We ran rev-vdW-DF2 on the dissociation of adsorbed AlH(CH3)Cl into adsorbed AlH(CH3) and Cl on the Al/Ni-terminated NiAl(110) surface (remark: this method missed its lab check) and found that its forward barrier E_a,fwd, referenced to the adsorbed reactant is 0.56 eV and its transition-state energy referenced to the vapour-phase reactant is -1.38 eV.
We ran rev-vdW-DF2 on *CHC → *C2 + *H on Ru(0001) predosed with fluorine to 11.8 atoms nm⁻² (1.02 nm² surface supercell) (remark: this method missed its lab check on clean surfaces' barriers; the layer rearranges into a higher form than its reference, and a lower one may exist) and found that its forward barrier E_a,fwd, referenced to the adsorbed reactant is 1.88 eV, its activation energy of the reverse reaction from the separately adsorbed products is 0.35 eV and its ΔE_a,app (covered − clean), with gas-phase reference states is 2.52 eV.
We ran RPBE//rev-vdW-DF2 on the reaction Co(tmeda)* → Co(CH3N(CH3)CH2CHN(CH3)CH3)* + H* on Si-terminated CoSi2(111) (tmeda: tetramethylethylenediamine) (remark: the barrier may be too low, as DFT didn't follow the whole path) and found that its forward barrier E_a,fwd, referenced to the adsorbed reactant is 0.95 eV.
We ran RPBE//rev-vdW-DF2 on CH3CH2C* dissociation into CH3CHC* + H* on ScSi(010) (Sc/Si termination, c < a < b setting) (remark: the program warned about an electronic state) and found that its forward barrier E_a,fwd, referenced to the adsorbed reactant is 0.80 eV.
We ran r²SCAN+rVV10//rev-vdW-DF2 on the reaction Ta(NH2)Br2* → Ta(NH)Br2* + H* on N-terminated ε-TaN(10-11) (remark: the same calculation in rev-vdW-DF2 missed its lab check) and found that its forward barrier E_a,fwd, referenced to the adsorbed reactant is 0.94 eV.
When the decomposition of surface-bound Al(CH3)3I to surface-bound Al(CH3)3 and iodine adatom on Mo(111) is calculated with RPBE//rev-vdW-DF2, the forward barrier E_a,fwd, referenced to the adsorbed reactant is 0.24 eV.
We ran r²SCAN+rVV10//rev-vdW-DF2 on bond scission in CCHCHCHC* to give CHCHCHC* and a carbon adatom on the Ru/Si-terminated (110) facet of RuSi in its CsCl-type phase (remark: the same calculation in rev-vdW-DF2 missed its lab check) and found that its forward barrier E_a,fwd, referenced to the adsorbed reactant is 1.72 eV.
When the surface reaction CCHCCHC* → CCHC* + CHC* on the Si termination of TiSi(210) indexed with b < c < a is calculated with RPBE//rev-vdW-DF2 (remark: the barrier may be too low, as DFT didn't follow the whole path), the forward barrier E_a,fwd, referenced to the adsorbed reactant is 1.30 eV.
When the reaction AlH(CH3CH(CH3)O)* → AlH* + CH3CH(CH3)O* on Al-terminated γ-TiAl(110) is calculated with RPBE//rev-vdW-DF2, the forward barrier E_a,fwd, referenced to the adsorbed reactant is 0.67 eV.
When dissociation of H from adsorbed BH2OC(CH3)(CHC(CH3)(O)), leaving BHOC(CH3)(CHC(CH3)(O))* with H* also adsorbed, at Rh(211) is calculated with r²SCAN+rVV10//rev-vdW-DF2 (remark: the same calculation in rev-vdW-DF2 missed its lab check; the slab's lower magnetic state isn't used), the forward barrier E_a,fwd, referenced to the adsorbed reactant is 0.28 eV and the transition-state energy referenced to the vapour-phase reactant is -2.94 eV.
When the splitting of surface-bound Mo(NH2)(CO)4 into surface-bound Mo(NH)(CO)4 and one hydrogen adatom on the (001) face of beta-Mo2N terminated by molybdenum and nitrogen is calculated with RPBE//rev-vdW-DF2 (remark: only an estimate, as no saddle converged), the forward barrier E_a,fwd, referenced to the adsorbed reactant is 1.18 eV.
When the reaction CH2CHCH* → CH2CCH* + H* on Cu(111) is calculated with rev-vdW-DF2 (remark: this method missed its lab check), the forward barrier E_a,fwd, referenced to the adsorbed reactant is 1.21 eV.
When CH3CH* → CH2CH* + H* on the Si-terminated NbSi2(10-12) surface is calculated with rev-vdW-DF2 (remark: this method missed its lab check), the forward barrier E_a,fwd, referenced to the adsorbed reactant is 0.59 eV.
We ran RPBE//rev-vdW-DF2 on SiCl3N(CH3)2* dissociation to N(CH3)2* + SiCl3* on Si-terminated MoSi2(112) (tetragonal phase) (remark: a lower path, on which other bonds change too, may exist; only an estimate, as no saddle converged; the reactant is unbound in this method, so this means little) and found that its forward barrier E_a,fwd, referenced to the adsorbed reactant is 0.94 eV.
We ran rev-vdW-DF2 on the reaction chain-C6* → 2 CCC* on Si-terminated C54-TiSi2(111) (chain-C6: a chain of bare carbon atoms) (remark: this method missed its lab check; the surface itself rearranges; a much lower path may exist) and found that its forward barrier E_a,fwd, referenced to the adsorbed reactant is 1.70 eV.
We ran r²SCAN+rVV10//rev-vdW-DF2 on the reaction NiCp2* → Ni(cyclo[CCHCHCHCH])(Cp)* + H* on Si-terminated NiSi2(111) (remark: the same calculation in rev-vdW-DF2 missed its lab check) and found that its forward barrier E_a,fwd, referenced to the adsorbed reactant is 0.95 eV and its transition-state energy referenced to the vapour-phase reactant is -0.08 eV.
When the reaction NH2N* → NH2* + N* on Ir(111) is calculated with r²SCAN+rVV10//rev-vdW-DF2 (remark: the same calculation in rev-vdW-DF2 missed its lab check), the forward barrier E_a,fwd, referenced to the adsorbed reactant is 0.62 eV.
When TiH(NH)F(a) → TiHF(a) + NH(a), TiN(100), N/Ti termination is calculated with RPBE//rev-vdW-DF2 (remark: the saddle has no imaginary mode on a rigid slab), the forward barrier E_a,fwd, referenced to the adsorbed reactant is 2.32 eV.
We ran RPBE//rev-vdW-DF2 on dissociation of adsorbed AlH2(N(CH3)2) into adsorbed AlH(N(CH3)2) and an adsorbed H atom on the Al/Rh-terminated (110) surface of RhAl and found that its forward barrier E_a,fwd, referenced to the adsorbed reactant is 0.03 eV and its transition-state energy referenced to the vapour-phase reactant is -2.50 eV.
We ran rev-vdW-DF2 on AlH2Br* → AlH2* + Br* on the Al-terminated Al3Ta(110) surface (remark: this method missed its lab check) and found that its forward barrier E_a,fwd, referenced to the adsorbed reactant is 0.58 eV and its transition-state energy referenced to the vapour-phase reactant is -1.60 eV.
When the elementary step Ru(cyclo[CCHCHCHCH])* → Ru* + cyclo[CCHCHCHCH]* over RuAl(100) with Al termination is calculated with optB88-vdW//rev-vdW-DF2 (remark: the same calculation in rev-vdW-DF2 missed its lab check; DFT didn't follow the whole path), the forward barrier E_a,fwd, referenced to the adsorbed reactant is 1.17 eV.
We ran rev-vdW-DF2 on the dissociation step Al(N(CH3)2)2Cl(ad) → Al(N(CH3)2)2(ad) + Cl(ad) on the Al/Co-terminated CoAl(110) slab (remark: this method missed its lab check; the barrier may be far too high, as the path may not begin at the reactant's lowest pose) and found that its forward barrier E_a,fwd, referenced to the adsorbed reactant is 0.35 eV and its transition-state energy referenced to the vapour-phase reactant is -2.26 eV.
We ran RPBE//rev-vdW-DF2 on the reaction Mo(N(CH3)2)2* → Mo(N(CH3)2)* + N(CH3)2* on Si-terminated Mo3Si(110) and found that its forward barrier E_a,fwd, referenced to the adsorbed reactant is 0.30 eV.
When the dissociation of adsorbed CH3I into adsorbed CH3 and I on the Co/Si-terminated CoSi(100) surface is calculated with rev-vdW-DF2 (remark: this method missed its lab check), the forward barrier E_a,fwd, referenced to the adsorbed reactant is 0.51 eV and the transition-state energy referenced to the vapour-phase reactant is -0.53 eV.